DFT results

Hg₂BeTe₃ (Cc, monoclinic) was studied in HSE06, where its theoretical direct band gap equals 1.13 eV, its theoretical electronic band gap Eg with SOC included equals 0.85 eV, its volumetric mass density equals 7.27 g cm⁻³ and its formation energy ΔEcp relative to the most competing phases equals 27 meV per atom. Nb7Mo5 (P4/mmm) was studied in r2SCAN, where its ΔHf equals -0.12 eV atom⁻¹. Within r2SCAN, LiYSiO₄ (P2₁/c, monoclinic) is found to have a volumetric mass density of 3.76 g cm⁻³, a formation energy ΔEcp relative to the most competing phases of -8 meV per atom and an E_coh of 6.36 eV atom⁻¹. Within r2SCAN, La₂Bi₂O₇ (Fd3̄m, cubic) is found to have a reflectivity difference ΔR between polarisations at λ = 633 nm of 0 points. The (100) surface plane of Er₄O₄S₃ (Amm2, orthorhombic) was studied in r2SCAN+rVV10, where its surface energy γ equals 1.35 J/m². When MnAu (phase not stated) is measured, the band gap is 0 eV (metallic, no gap). MnAu (P4/mmm, tetragonal) was studied in r2SCAN, where its theoretical bandgap energy equals 0.00 eV. Within r2SCAN, Ti2ZnIn (P4/mmm) is found to have a shear modulus μ of 66 GPa and a Young's modulus (Y) of 163 GPa. Within HSE06, AgZn₂InS₄ (I4̄2m, tetragonal) is found to have a smallest HSE06 direct gap between the first and second conduction bands near the band edge (up to 5 eV) of 1.96 eV. ilmenite CdSnO3 (R-3) was studied in HSE06+D3, where its ΔHf equals -1.54 eV atom⁻¹. The (213̄1) surface plane of Y₃CrO₆ (R3̄, rhombohedral) was studied in r2SCAN, where its surface energy γ equals 1.37 J/m². Al₂SeO₆ (Pnnm, orthorhombic) was studied in HSE06, where its theoretical direct band gap equals 5.08 eV, its theoretical electronic band gap Eg with SOC included equals 5.09 eV, its volumetric mass density equals 4.51 g cm⁻³ and its formation energy ΔEcp relative to the most competing phases equals 53 meV per atom. CdInSbTe (I2₁2₁2₁, orthorhombic) was studied in r2SCAN+rVV10, where its ΔHf equals -0.31 eV atom⁻¹.